Computed values

According to r2SCAN+rVV10 with PBEsol's Born charges and ε∞, perovskite KTaO3 ((001) film at +3% biaxial strain, space group Amm2, pseudocubic axes a ≤ b, single domain at 0 K and fixed strain) (remark: this method missed its lab check; the soft mode is very sensitive to the pseudopotentials) has a permittivity between fields of ±1 MV/cm (normal to the film) of 35.4, a polarization induced by 1 MV/cm (normal to the film) of 3.04 μC/cm² and an energy density stored at 1 MV/cm (normal to the film) of 1.53 J/cm³.

At the LDA level, (Y + F)-doped rutile TiO$_2$ (8-f.u. cell, 1 Ti replaced with Y, 1 O replaced with F) (lowest-energy ordering found, stress-free Cm structure, ideal rutile setting with a ≤ b, clamped single-domain response at 0 K) (remark: the same calculation in r2SCAN+rVV10 missed its lab check; undoped rutile TiO2 comes out much too soft) shows a permittivity between fields of ±1 MV/cm (along c) of 63.2, a polarization induced by 1 MV/cm (along c) of 5.51 μC/cm² and an energy density stored at 1 MV/cm (along c) of 2.74 J/cm³.